First-principles data

Compound	Symmetry	Case	Method	Remark	Result
surface step MoF5* + SiI3* → MoF4* + SiFI3* on the silicon-terminated (110) face of Mo3Si	-	-	rev-vdW-DF2	-	Mo-F bond length in the transition state (breaking bond) 2.20 angstrom; transition-state F–Si distance for the bond being formed 2.01 angstrom; imaginary frequency of the transition state (magnitude, rigid slab) 102 cm-1; net charge on the adsorbate at the saddle point (Bader partitioning) -2.39 e; zero-point energy contribution to the forward activation barrier -0.03 eV
substitutional fluorine impurity (F_O) in an amorphous oxide of In and Ga in the atomic ratio 1:1	-	O site with Ga–O = 1.83 Å and In–O = 2.11, 2.16 Å before defect formation	HSE06	a learned potential made the glass; not checked against measurements; one site in one model	reaction energy Er for occupying the vacant O site from ½F2 (charge state going from 0 to +1, electron chemical potential at the CBM, negative if downhill) -4.44 eV; reaction energy Er for occupying the vacant O site from ½F2 (charge state going from +2 to +1, electron chemical potential at the CBM, negative if downhill) -5.24 eV
Ru(10-11) slab with a SiH adsorbate layer	-	slab area 0.93 × 10⁻¹⁴ cm² per cell	RPBE//rev-vdW-DF2	-	average formation energy per adsorbate at a coverage of 15.1 nm⁻², relative to gas-phase SiH4 and H2 -1.04 eV
H-terminated Si(100)-(2×1), one H per surface dimer atom	-	reaction Si-H* + RuO4 → Si-(RuO4·H)*, 1.18 nm² of surface per supercell	rev-vdW-DF2//r²SCAN+rVV10	not checked against measurements	annealed-surface reaction energy, separated reactants to adsorbed products -2.74 eV
gaseous La(SiH3)Cl2	-	name: dichloro(silyl)lanthanum	ωB97M-V//ωB97X-D3(BJ)	-	Si 3p contribution to the orbital from which the electron is removed in vertical ionisation 59 %; La 5d contribution to the orbital from which the electron is removed in vertical ionisation 13 %; H 1s contribution to the orbital from which the electron is removed in vertical ionisation 9 %; La 6s contribution to the orbital from which the electron is removed in vertical ionisation 6 %; Si 3s contribution to the orbital from which the electron is removed in vertical ionisation 5 %; contribution from outside the free atoms' occupied shells to the orbital emptied by vertical ionisation 5 %
gaseous AlCl3	-	name: aluminium trichloride	CCSD(T)//ωB97X-D3(BJ)	not checked against measurements	electron affinity at the fixed neutral geometry 0.12 eV; adiabatic electron affinity 1.33 eV; VDE (anion) 2.59 eV
pristine (101) face of TiO2 in the anatase structure	-	ordered monolayer of the phosphonic acid C12H27O3P (R-PO(OH)2 → RPO3H* + H*, R = dodecyl, H* on a surface anion), 5.17 molecules/nm², 2 per cell	BEEF-vdW on rev-vdW-DF2 geometries	this kind of calculation missed its lab check; such changes were mostly too negative; protons moved, so the layer isn't quite the equation's product	ΔWF upon coating (vacuum-level offset, band bending not included) -1.38 eV
amorphous In-Ga-Zn oxide (In:Ga:Zn = 1:3:2)	-	O atom (bonded to 2 In, 1 Ga and 1 Zn; 3.24 Å from the defect) at an O vacancy holding one H (charge +1; as H on metal; the missing O was bonded to 2 In, 1 Ga and 1 Zn; nearest metals Ga at 1.7 Å, In at 2.1 Å, In at 2.6 Å, Zn at 2.6 Å and Ga at 3.7 Å)	HSE06 on r²SCAN geometries	such values missed their lab check; a learned potential made the glass	NQCC C_Q for ¹⁷O -3.02 MHz
elementary step SiH3F* → SiH3* + F* on the Si-terminated (011) surface of MnP-type RhSi (axes b < a < c)	-	-	harmonic transition-state theory on r²SCAN+rVV10//rev-vdW-DF2	the same calculation in rev-vdW-DF2 missed its lab check on barriers; only an estimate, as no saddle converged	log10 of the forward rate constant in s⁻¹ at 200 °C 10.1; log10 of the forward rate constant in s⁻¹ at 300 °C 10.6; log10 of the forward rate constant in s⁻¹ at 400 °C 11.0; log10 of the reverse rate constant in s⁻¹ at 300 °C, per site at unit coverages 2.1; common logarithm of the reaction probability per molecule striking the surface from the gas at 300 °C 0.0
monoclinic zirconia	P21/c, No. 14	H interstitial (H_i), total magnetic moment 0 μB for q = +1 and 1 μB for q = 0	DD-r²SCAN	one charge is never the lowest (negative U); such values missed their lab check	vertical photoionisation energy for electron release from charge state 0 1.48 eV
β-phase Si3N4 (0001) surface with areal densities of 6.0 NH2/nm² and 6.0 NH/nm²	-	band of the torsion of NH2 bonded to Mo (one mode per cell) at the reacting site after the step N-MoCl4* + NH3 → N-MoCl3(NH2)* + HCl (earlier: MoCl5 binds at N-H and loses Cl as HCl; one surface proton had also moved), computational cell 1.5 nm² in area	r²SCAN+rVV10	such values missed their lab check in r2SCAN+rVV10; the product may have lower forms; less sure, as it couples to atoms that were held	harmonic wavenumber 529 cm-1; harmonic band position after H → D exchange 380 cm-1
NiAl(110) bearing 1.1 Cl per nm² on the terrace	-	etch step *NiCl + *Cl → NiCl2(g) (the Ni is an adatom, and takes Cl from the terrace), periodic surface cell, 0.92 nm² in area	rev-vdW-DF2//r²SCAN+rVV10	not checked against measurements; the saddle may be that of another motion	reaction barrier 0.10 eV
substitutional nitrogen impurity (N_O) in amorphous In-Ga-Zn-O of composition In:Ga:Zn = 4:1:1	-	site: O, original bonds: O–In 2.04 Å, O–In 2.09 Å, O–In 2.12 Å	HISS	a learned potential made the glass; not checked against measurements, and a related check on crystals missed; one site in one model	transition level ε(+/-) measured down from the CBM 0.76 eV; transition level ε(+/-) measured from the VBM 2.44 eV
fluorinated β-Ga2O3(010), with 11.6 F per nm²	-	ligand transfer F* + AlCl(CH3)2 → CH3* + AlFCl(CH3), which hands CH3 to a top Ga atom (originally bonded to 3 F and 2 O; already with 1 CH3 in place of as many F), 1.37 nm² cell	RPBE//r²SCAN+rVV10	not checked against measurements; the surface is metastable, as it has a lower form	adsorption energy of the reactant in the initial state, negative when bound -0.24 eV; reaction energy before product desorption, relative to the separated reactants 0.53 eV
gaseous tris(dimethylamino)phosphine (P(NMe2)3)	-	N atom (bonded to 2 C and P; one of 3 alike), free gas-phase molecule	RPBE ΔSCF on r²SCAN+rVV10 geometries	-	N 1s core ionization energy (vacuum-level reference, calibrated using one measured peak) 403.88 eV; N 1s core-level shift with respect to N bound to 3 H atoms in gaseous NH3 -1.64 eV
aq. reaction producing SiH3(OH) + Ge(OH)4 from H2O + Ge(OH)3(OSiH3)	-	undissociated species, c = 1 mol/L, pure H2O as implicit solvent only	PBE0-D3(BJ)/SMD//B3LYP-D4	checked against only a few measurements	free energy of reaction ΔGr (T = 25 °C) 0.3 kJ/mol
bare GaAs(111)A(2×2) slab	-	reaction In(CH3)3(g) → In(CH3)2* + CH3* (dissociative adsorption; In(CH3)2 goes to the As atom and CH3 to the Ga atom) at two bonded surface atoms (bare Ga and bare As), slab model with a 1.66 nm² lateral cell	r²SCAN+rVV10	not checked against measurements	ΔE_ads before reaction (negative if bound) -0.79 eV; product energy referenced to the separated reactants -1.67 eV
Zr(O)H⁺ → ZrH⁺ + O (gas phase)	-	-	ωB97M-V//ωB97X-D3(BJ)	not checked against measurements; unsure, as CCSD(T) disagrees	0 K dissociation energy 7.36 eV
tetragonal perovskite lead titanate	-	Pb-site Ru (Ru_Pb)	HSE06	a further charge may be stable	maximum stable charge state 4 e; q_min (lowest stable charge state) -2 e
SiHF2 adsorbed on Si-terminated tetragonal MoSi2(112)	-	-	RPBE//rev-vdW-DF2	the same calculation in rev-vdW-DF2 missed its lab check; some starts fell apart, so it may be short-lived	reaction energy to form it from the gases HF, SiH4 and H2 -2.68 eV
N on O's site in amorphous In-Ga oxide (In:Ga = 3:1)	-	at an O site originally bonded to Ga at 1.91 Å, In at 2.20 Å, In at 2.21 Å, In at 2.33 Å	HSE06	a learned potential made the glass; not checked against measurements, and a related check on crystals missed; a single hole may be bound too weakly; one site in one model	transition level ε(+/0) measured down from the CBM -0.03 eV; transition level ε(0/-) measured down from the CBM 1.29 eV; transition level ε(+/0) measured from the VBM 2.31 eV; transition level ε(0/-) measured from the VBM 0.98 eV
reaction AuH⁺(g) → Au⁺(g) + H(g)	-	-	ωB97M-V//ωB97X-D3(BJ)	not checked against measurements; unsure, as CCSD(T) disagrees	0 K dissociation energy 1.93 eV
InPd2La2	P4/mbm, No. 127	r2SCAN-optimized geometry	PBEsol	-	average Fermi velocity 4.08 ×10⁵ m/s
gaseous CoMe(CO)3	-	name: tricarbonyl(methyl)cobalt	B2GP-PLYP-D3(BJ)//ωB97X-D3(BJ)	not checked against measurements; spin-contaminated	VDE (anion) 1.91 eV
surface-hydroxylated m-HfO2(-111) (2.3 OH_t and 2.3 OH_br per nm²)	-	C atom (in C13H17HfO; bonded to H, 2 C and Hf; one of 8 alike) of the adsorbed product of the step O-H* + Hf(MeCp)2Me(OMe) → O-Hf(MeCp)2(OMe)* + CH4, coverage = 0.76/nm2	r²SCAN ΔSCF on r²SCAN+rVV10 geometries	its lab check passed, but had no case like this; the product may have lower forms	C 1s core-level binding energy (CLBE, from the surface's pre-adsorption vacuum level, aligned to one measured peak) 289.71 eV
surface step CH3CC(O)CCHCHC* + O* → CH2CC(O)CCHCHC* + OH* on the (111) face of iridium	-	-	harmonic transition-state theory on RPBE//rev-vdW-DF2	-	log₁₀(k1/s⁻¹), forward step, per site with θ = 1 for each adsorbed reactant, T = 200 °C 1.2; log₁₀(k1/s⁻¹), forward step, per site with θ = 1 for each adsorbed reactant, T = 300 °C 3.3; log₁₀(k1/s⁻¹), forward step, per site with θ = 1 for each adsorbed reactant, T = 400 °C 4.8; log10 of the reverse rate constant in s⁻¹ at 300 °C, per site at unit coverages 2.3
unsupported (001) nanosheet comprising 6 cationic layers of m-HfO2 (P21/c)	-	2×1 cell, bare, doped with 1 Al for Hf and 1 interstitial H per 53 Å² cell, dopants in the outermost cation layer	PBEsol on r²SCAN+rVV10 geometries	not checked against measurements	E_sol (from α-Al2O3 and H2O, releasing m-HfO2) -1.293 eV per Al; ΔE_vac(doped) − ΔE_vac(undoped) with ΔE_vac taken as dopant-side face minus far face -0.12 eV
amorphous Al2O3 with 7.2 OH per 100 Å² of surface	-	reaction O-H* + Mo(NtBu)2(NMe2)2 → O-Mo(NtBu)2(NMe2)* + HNMe2 (Mo(NtBu)2(NMe2)2 = bis(tert-butylimido)bis(dimethylamido)molybdenum) at a full inhibitor layer of butylphosphonic acid (bound by BuPO3H2 + OH* → PC4H10O3* + H2O; 5.4 per nm²), less one molecule per cell,, 1.11 nm² surface unit cell, gas-phase pressure of 10 Pa	transition-state theory on r²SCAN+rVV10	not checked against measurements; crowded by its periodic images; from a constrained structure, not a true saddle; one patch of a glass that a learned potential made; the reference layer relaxed to a lower form; the slab has a lower form; with estimated vibrations	log₁₀ of the Arrhenius prefactor for the surface reaction starting from the adsorbed state, in s⁻¹, at 250 °C 10.2; log10(k/s⁻¹) from the adsorbed state at 250 °C -70.4
amorphous InZnO_x (In/Zn = 1/2)	-	Zn atom (bonded to 4 O; 3.84 Å from the defect) at an O vacancy holding one H (charge +1; as H on metal; the missing O was bonded to 1 In and 2 Zn; nearest metals Zn at 1.9 Å, In at 2.0 Å, Zn at 2.0 Å, In at 3.2 Å and Zn at 3.3 Å)	LAK on r²SCAN geometries	such values missed their lab check; a learned potential made the glass	C_Q(⁶⁷Zn) 21.0 MHz
CH3C(O)CC(CH3)O* dissociation to CH3CCC(CH3)O* + O* on the RhAl(110) surface exposing both Al and Rh	-	-	rev-vdW-DF2	-	C-O bond length in the transition state (breaking bond) 1.73 angstrom; imaginary frequency of the transition state (magnitude, rigid slab) 301 cm-1; net charge on the adsorbate at the saddle point (Bader partitioning) -2.26 e; zero-point energy contribution to the forward activation barrier -0.06 eV
gas-phase dissociative ionization e⁻ + PCl2(OEt) → PCl2 + OEt⁺ (rearranged) + 2 e⁻	-	-	B2GP-PLYP-D3(BJ)//ωB97X-D3(BJ)	not checked against measurements	Eth (thermochemical, 0 K) 10.02 eV
the reaction Mo(C2H5)F4* + H* → MoF4* + C2H6* on Mo(110)	-	-	harmonic transition-state theory on RPBE//rev-vdW-DF2	-	log₁₀(k1/s⁻¹), forward step, per site with θ = 1 for each adsorbed reactant, T = 200 °C 0.7; log₁₀(k1/s⁻¹), forward step, per site with θ = 1 for each adsorbed reactant, T = 300 °C 2.8; log₁₀(k1/s⁻¹), forward step, per site with θ = 1 for each adsorbed reactant, T = 400 °C 4.4; log10 of the reverse rate constant in s⁻¹ at 300 °C, per site at unit coverages -2.0